[GGA-PBEsol] monoclinic W2MoSiGe5 in C2, No. 5: excess enthalpy over a mechanical mixture of C222 W2MoSi6 and C222 W2MoGe6 = 17.82 meV per atom